SrAsF [Cmcm] by HSE06 → computed energy gap 0.0 eV
CuSiAsS [R3m], (11-20) surface, 7.5 Å film by r2SCAN+SOC → computed energy gap 0.6 eV